Computed values

Formula; Space group; Case; Functional; Remark; Result
monoclinic ZrO2; P21/c; La on Zr's site next to a vacancy of O, charge -1, on the O site with 3 Zr at 2.05 to 2.16 Å, atom: O with 2 Zr at 1.99 to 2.10 Å and 1 La at 2.25 Å, 2.3 Å from the defect; HSE06 ΔSCF on r²SCAN geometries; such values missed their lab check; "oxygen 1s core-electron binding energy minus its value at the same site in the defect-free lattice -0.54 eV; O 1s BE shift referenced to the mean over O sites in the pristine host -0.79 eV"
OH-terminated α-cristobalite SiO₂(101) bearing 4.9 single Si–OH groups per square nanometer; -; "O atom (in C2H7O3Si; bonded to H and O; accepting an H bond from O, donating an H bond to O) of the adsorbed product of the step O-SiHMe2* + O3 → O-SiMe2(OOOH)* (earlier: SiH2Me2 binds at O-H and loses H as H2), coverage 0.61 per nm²"; HSE06 ΔSCF on r²SCAN+rVV10 geometries; "not checked against measurements; the product may have lower forms; less sure, as electrons probably drifted into a level that the hole pulls down"; O 1s binding energy shift relative to O bonded to O in gas-phase O₃ -2.29 eV
HfSiO4 on Si(001); -; "O atom (bonded to 1 Si at 1.69 Å and 2 Hf at 2.13 to 2.19 Å; 5.4 Å from the defect's centre; 3.1 Å into the amorphous HfSiO4 from the interface) at an O vacancy (charge 0; 2.8 Å into the amorphous HfSiO4 from the interface) in a stack"; r²SCAN ΔSCF on HSE06 geometries; "atoms' shifts narrowly missed their lab check; one small model of the interface; includes a wider rearrangement of the stack; atoms move off their sites"; O 1s core-electron binding energy shift (ΔCEBE), zeroed at the interior average of the amorphous HfSiO₄ film without the defect 0.47 eV
hafnon (hafnium(IV) silicate); -; nearest-neighbor P_Si–P_Si pair, charge 0, atom: O with 1 P at 1.55 Å and 2 Hf at 2.22 to 2.34 Å, 1.5 Å from the defect; PBEsol ΔSCF on r²SCAN geometries; such values missed their lab check; binding-energy shift of the O 1s photoemission peak from its position in the defect-free material 1.12 eV